Computed values

Calculations on an O atom (bonded to 3 In; to 3 In and 1 Zn without the defect; 1.59 Å from the defect) at interstitial H (charge +1; as a hydroxyl; nearest metals In at 2.6 Å, In at 2.6 Å, In at 2.6 Å, In at 2.8 Å and Zn at 2.8 Å) in indium zinc oxide (amorphous, 5 In per 1 Zn) with r²SCAN (remark: not checked against measurements; a learned potential made the glass; includes a lasting rearrangement of the glass; without the cell's charged background, about 0.2 eV higher per unit of positive charge; with the core hole its sign may differ) yield an initial-state O 1s core-level binding energy shift relative to the O average in the defect-free film of -0.30 eV and an initial-state O 1s core-level binding energy shift relative to the same atom in the defect-free structure of -0.34 eV. Calculations on the 18 Ga atoms in indium gallium oxide (amorphous, 3 In per 1 Ga) (melt-quench model no. 7, without defects) with r²SCAN (remark: not checked against measurements; a learned potential made the glass) yield a mean Ga 1s core-level binding-energy shift in the initial-state approximation for the 10 sites bonded to 4 O, with respect to the mean of all Ga sites of -0.11 eV and a mean Ga 1s core-level binding-energy shift in the initial-state approximation for the 6 sites bonded to 5 O, with respect to the mean of all Ga sites of 0.12 eV. With HISS, we obtain for V_N near the Al2SiO5/GaN(0001) interface (6.1 Å inside GaN from its N-polar (000-1) interface with Al2SiO5 (interface 2), bonded to 4 Ga) (remark: one site in one model; shallow levels aren't counted) a q(E_F = E_VBM), GaN of 3 e and a stable charge state for the Fermi level at the GaN conduction band minimum of -1 e. With RPBE//r²SCAN+rVV10, we obtain for the reaction Hf* + CNCH3(g) → Hf(CNCH3)* at a top Hf atom (originally bonded to 4 O and 3 Cl) on Cl-terminated m-HfO2(-111) (9.2 Cl nm⁻²) (lateral cell area of 1.31 nm²) (remark: not checked against measurements; includes the strain of a crowded layer; may include a rearrangement of the surface) a reaction energy of the ligand's uptake of -2.61 eV. With PBEsol on r²SCAN+rVV10 geometries, we obtain for an unsupported monoclinic θ-Al2O3(010) film (C2/m, 10 cation layers) (Miller indices referred to a 11.8 × 2.9 × 5.6 Å cell, 3 H2O adsorbed per 64 Å² surface cell on each side) (remark: the same calculation in r2SCAN+rVV10 missed its lab check) a surface energy per unit area (mean of both faces, relative to the crystal and free H2O at 0 K) of 0.4 J m⁻² and an integral adsorption energy per H2O, starting from the uncovered film (negative for exothermic uptake) of -1.768 eV. Calculations on CH3NCH2 adsorbed on the Si-terminated Mo3Si(110) surface precovered with 17.7 Si atoms/nm² (simulation cell of 1.35 nm² in the surface plane) with optB88-vdW//rev-vdW-DF2 (remark: the same calculation in rev-vdW-DF2 missed its lab check on clean surfaces; the search may have missed a lower arrangement of the layer) yield an adsorption energy E_ads (negative = bound) of -2.06 eV and a coverage-induced change in adsorption energy from the clean surface (positive if weaker) of -0.39 eV. Calculations on a free-standing (0001) nanofilm (thickness 1.75 nm) of TaSi2 (tantalum silicide) (P6222) (8-layer slab) with PBEsol on rescaled r²SCAN geometries (remark: this method missed its lab check on elements' work functions) yield a Φ of 4.28 eV. With ωB97M-V/SMD//B3LYP-D4, we obtain for the second transition state in the aqueous oxidation of the Si-C bond of Si(OSiH3)2(OH)-CH3 (a cluster model of a low-k organosilicate) by H2O2 (3 further explicit waters, etchant at 1 mol/L, multistep oxidation; at this point: C-O forms, Si-C breaks, O-O breaks and H transfer) (remark: probably too high, as this functional overestimates saddles with a long O-O bond) a Si–C(leaving group) Wiberg bond index of 0.57, a central Si atomic charge (IAO) of 1.80 e and a partial charge on the leaving carbon from intrinsic atomic orbital analysis of -0.80 e. With transition-state theory on HSE06-D3(BJ)//r²SCAN+rVV10, we obtain for the etch step (*Si)SiF3 + Br(g) → *Si• + SiBrF3(g) (Br• breaking the last Si-Si back bond; once the site has reacted with 2 F2) on Si(110), with one F on each top Si atom (1.25 nm² cell) (remark: this method missed its lab check on barriers; a lower path may exist; semilocal DFT tends to lower or remove radicals' barriers; without the halogen atom's spin-orbit coupling) a log10(rate/s⁻¹) per free site, from the gas at 1 Torr and 25 °C of -5.2, a log10(rate/s⁻¹) per free site, from the gas at 1 Torr and 250 °C of -1.2 and a log10(rate/s⁻¹) per free site, from the gas at 1 Torr and 600 °C of 1.0. Calculations on the reaction Ni(CH2CHCH2)(Cp)* → Ni(CH2CHCH)(Cp)* + H* on Ni/Si-terminated NiSi(111) precovered with 2.6 N(CH3)2 per nm² (simulation cell of 1.16 nm² in the surface plane) with optB88-vdW//rev-vdW-DF2 (remark: the same calculation in rev-vdW-DF2 missed its lab check on clean surfaces' barriers; the layer rearranges into a higher form than its reference, and a lower one may exist; the barrier may be too low, as DFT didn't follow the whole path; it binds differently on the clean surface) yield a TS energy shift, covered minus clean surface, gas-referenced of 0.45 eV. Calculations on the band of the rock of CH3 bonded to C (mixed with the rock of CH2 bonded to C and N; the lower in wavenumber of 2 such; 2 modes per cell) at the reacting site after the step N-H* + Hf(NEtMe)4 → N-Hf(NEtMe)3* + HNEtMe on AlN(10-10) with all Al on-top sites singly occupied by NH2 and all N on-top sites by H (lateral cell size 0.9 nm²) with rev-vdW-DF2 (remark: the product may have lower forms) yield an ω_harm (intensity-weighted mean) of 767 1/cm. Calculations on Sr on In's site in InAl7N8 (Cm) (an ordered alloy) with HSE (remark: the host's gap may be too narrow; not checked against measurements) yield a (+1/0) thermodynamic transition level above the valence band edge of 0.74 eV, a (+1/0) thermodynamic transition level below the conduction band edge of 3.80 eV, a (0/-1) thermodynamic transition level above the valence band edge of 1.48 eV and a (0/-1) thermodynamic transition level below the conduction band edge of 3.06 eV. With HSE06+D3(BJ), we obtain for an O vacancy near the interface of amorphous HfO2 on single-layer WS2 (5.1 Å from interface 2 in a-HfO2, coordinated by 3 Hf) (remark: one site in one model; this method missed its lab check) an isotropic 177Hf hyperfine splitting constant of the atom bearing the most spin density, in the +1 charge state of 182.8 MHz. Calculations on an O atom (bonded to 2 Ga and 1 Zn; 2.91 Å from the defect) at an O vacancy (charge +2; the missing O was bonded to 3 Ga; nearest metals Ga at 2.3 Å, Ga at 2.3 Å, Ga at 2.9 Å, Zn at 3.0 Å and Ga at 3.0 Å) in amorphous In-Ga-Zn oxide (In:Ga:Zn = 1:4:1) with r²SCAN (remark: not checked against measurements; a learned potential made the glass; includes a lasting rearrangement of the glass; without the cell's charged background, about 0.2 eV higher per unit of positive charge; with the core hole its sign may differ) yield an initial-state O 1s core-level binding energy shift relative to the O average in the defect-free film of 0.48 eV and an initial-state O 1s core-level binding energy shift relative to the same atom in the defect-free structure of 0.27 eV. Calculations on a freestanding (100)-oriented Hf0.5Zr0.5O2 thin film 6 cation layers thick, cut from the ferroelectric orthorhombic Pca2_1 phase (P ∥ c, alternating Hf/Zr planes, 1×2 supercell, unpassivated, 2 Sm_Hf + 1 V_O per 51 Å² cell, dopants in the topmost cation layer of the face with the lower pre-doping vacuum level) with one-shot HSE06 on r²SCAN+rVV10 orbitals and geometries (remark: not checked against measurements; the doped film is only metastable) yield a Sm substitution energy, bixbyite-structure Sm2O3 consumed and monoclinic HfO2 produced of 0.052 eV per Sm. Calculations on H substituting for O in amorphous HfO2 sandwiched between Ru(0001) electrodes (within the amorphous HfO2 layer, d = 9.0 Å from the electrode's outermost plane, interface 1, 3 Hf neighbours, 10.5×10¹³ cm^-2) with r²SCAN (remark: one site in one model; includes another atom's leaving its site; includes a wider rearrangement of the stack; a lone defect's would differ; not checked against measurements) yield a formation energy with E_F at the electrode Fermi level, relative to H2 and O2 molecules of 3.47 eV. With r²SCAN, we obtain for an O atom (bonded to 1 In and 2 Zn; 2.95 Å from the defect) at interstitial H (charge -1; as H on metal; nearest metals In at 1.8 Å, Zn at 2.6 Å, In at 3.1 Å, Zn at 3.1 Å and Zn at 3.1 Å) in indium zinc oxide (amorphous, 1 In per 1 Zn) (remark: not checked against measurements; a learned potential made the glass; usually not the lowest form at this charge; without the cell's charged background, about 0.2 eV higher per unit of positive charge; with the core hole its sign may differ) an initial-state O 1s core-level binding energy shift relative to the O average in the defect-free film of -0.16 eV and an initial-state O 1s core-level binding energy shift relative to the same atom in the defect-free structure of 0.05 eV. With r²SCAN with half a core hole, we obtain for an O atom (neighbours Ga at 1.85 Å (which has 4 O), Ga at 1.87 Å (4 O), In at 2.12 Å (5 O); 2.42 Å from the defect) at an O vacancy (charge +2; the missing O was bonded to 2 In and 1 Ga; nearest metals Ga at 2.1 Å, In at 2.2 Å, In at 2.3 Å, In at 3.2 Å and Zn at 3.3 Å) in amorphous mixed oxide of indium, gallium and zinc in the atomic proportions 3:1:1 (broadening width 1 eV, energies corrected to reproduce the experimental peak in ZnO) (remark: such values missed their lab check; a learned potential made the glass; includes a lasting rearrangement of the glass) an O K-edge absorption threshold (taken at a cross-section of 0.25 Mb) of 532.38 eV, an intensity-weighted mean energy of the O K-edge absorption (528–548 eV) of 538.92 eV and a photon energy hν of the single maximum in the O K-edge photoabsorption cross-section of 536.9 eV. With GGA-PBEsol, we obtain for the band of the rock of CH3 bonded to Si (the 3rd highest in wavenumber of 4 such; one mode per cell) at the reacting site after the step O-H* + SiMe3Cl → O-SiMe2Cl* + CH4 on OH-terminated α-cristobalite SiO2(101) with 4.9 single Si-OH groups per nm² (lateral cell size 1.6 nm²) (remark: not checked against measurements; the product may have lower forms; rough, from few k-points) an in-plane IR intensity per cell (x + y) of 53 km/mol. Calculations on WSe2 (P63/mmc) (2H polytype, in shear on (0001) along [2-1-10], other stresses relaxed) with r²SCAN+rVV10 yield a separation of the tungsten–selenium neighbours most extended by the load when sheared to 7.9% strain of 2.533 Å, a separation of the tungsten–selenium neighbours most extended by the load when sheared to 8.8% strain of 2.533 Å and a separation of the tungsten–selenium neighbours most extended by the load when sheared to 10.5% strain of 2.533 Å. Calculations on an O atom (bonded to 3 In and 1 Ga at 1.97 to 2.27 Å) in amorphous In-Ga oxide (In:Ga = 2:1) (defect-free, quenched sample 4) with HSE06 on r²SCAN geometries (remark: such values missed their lab check; a learned potential made the glass) yield a ¹⁷O quadrupolar coupling constant C_Q of 2.84 MHz. With RPBE//rev-vdW-DF2, we obtain for the dissociation of adsorbed N2H4 into 2 adsorbed NH2 on Ir(111) at an acac precoverage of 3.1 nm⁻² (1.61 nm² cell, acac: acetylacetonate) (remark: the layer has a lower arrangement that the search missed; the search may have missed a lower arrangement of the layer; any barrier to entering the layer is left out) a saddle-point energy with respect to the gaseous reactant of 0.84 eV. With transition-state theory with Eckart tunneling on ωB97M-V//ωB97X-D3(BJ), we obtain for the protonolysis reaction Si(CH3)2(OH)2(g) + H2O(g) → Si(CH3)(OH)3(g) + CH4(g) (remark: this method missed its lab check on rates) a base-10 logarithm of the limiting high-pressure rate constant k_∞ in cm³ molecule⁻¹ s⁻¹ at 100 °C of -37.7, a base-10 logarithm of the limiting high-pressure rate constant k_∞ in cm³ molecule⁻¹ s⁻¹ at 200 °C of -32.9, a base-10 logarithm of the limiting high-pressure rate constant k_∞ in cm³ molecule⁻¹ s⁻¹ at 300 °C of -29.7 and a base-10 logarithm of the limiting high-pressure rate constant k_∞ in cm³ molecule⁻¹ s⁻¹ at 400 °C of -27.5. With r²SCAN, we obtain for an O atom (bonded to 3 Ga; 3.41 Å from the defect) at an O vacancy (charge 0; the missing O was bonded to 2 Ga and 1 Zn; nearest metals Ga at 1.6 Å, Ga at 1.6 Å, Zn at 2.3 Å, Ga at 2.9 Å and Ga at 3.2 Å) in gallium zinc oxide (amorphous, 5 Ga per 1 Zn) (remark: not checked against measurements; a learned potential made the glass; with the core hole its sign may differ) an initial-state O 1s core-level binding energy shift relative to the O average in the defect-free film of -0.27 eV and an initial-state O 1s core-level binding energy shift relative to the same atom in the defect-free structure of 0.06 eV.